Calculations on FeIr2Mg3 in P4/mmm, No. 123 with BEEF-vdW (remark: not the ground state) yield a formation energy from the elements of -0.1 eV atom⁻¹. Calculations on AgCuAl in Cc, No. 9 with PET-OMat-S (machine-learned potential) yield a formation energy from the elements of -0.1 eV atom⁻¹. Calculations on Cs2AuCl in Cmcm, No. 63 with PET-MAD-S 1.6 (machine-learned potential) yield a formation energy from the elements of -1.3 eV atom⁻¹. Calculations on K2MgGeSe2S2 in C2 with DFT (PBEsol) yield a formation energy from the elements of -1.0 eV atom⁻¹. Calculations on ZrSn2Se4Te2 in P3m1 with HSE06+D3(BJ) yield a formation energy from the elements of -0.7 eV atom⁻¹. Calculations on Ba2CaPbTe4 in P2/m, No. 10 with DFT (LDA) yield a formation energy from the elements of -1.4 eV atom⁻¹. With DFT (r2SCAN), we obtain for La2Hf2O7 in C2/m, No. 12 a formation energy from the elements of -3.7 eV atom⁻¹. With DFT (PBEsol), we obtain for MnAu3S4 in I-42m, No. 121 a formation energy from the elements of -0.1 eV atom⁻¹. With DFT (r2SCAN), we obtain for CaLaCu4 in Imm2, No. 44 a formation energy from the elements of -0.1 eV atom⁻¹. Calculations on GaAlAsSb in Pmm2, No. 25 with DFT (r2SCAN) yield a formation energy from the elements of -0.4 eV atom⁻¹. With SOGGA, we obtain for Sr2H3Br in P-3m1, No. 164 a formation energy from the elements of -1.0 eV atom⁻¹. Calculations on Mn2Fe2In3Ga in Fmmm, No. 69 with SevenNet-l3i5 (machine-learned potential) (remark: not the ground state; doubtful: it relaxed to a cell whose proportions differ from the given one's by over 8%) yield a formation energy from the elements of 0.2 eV atom⁻¹.